formula, system, method, remark, result
Pt7Cu contact on zinc oxide (10-10), -, r2SCAN with HSE06 band edges, this method failed its lab check, Schottky barrier Φn 0.49 eV; Schottky barrier Φp 2.01 eV
interfacial oxygen interstitial in the CoSi2(001)/Si0.5Ge0.5(001) contact, at a coverage of 1.62 × 10¹⁴ atoms cm⁻², HSE06, an idealized interface; the same calculation in r2SCAN failed its lab check, n-type SBH 0.65 eV; p-type Schottky barrier height 0.28 eV
β-Ta2N(10-10) on top of trigonal barium antimonate (10-11), -, r2SCAN+rVV10 with HSE06 band edges, this method failed a lab check: a barrier's change between two metals on one substrate, Schottky barrier Φn 0.68 eV; Schottky barrier Φp 4.19 eV
rhombohedral nickel subsulfide (10-11) on top of orthorhombic antimony trisulfide (100), -, r2SCAN+rVV10 with HSE06 band edges, this method failed a lab check: a barrier's change between two metals on one substrate, Schottky barrier Φn 0.50 eV; Schottky barrier Φp 1.29 eV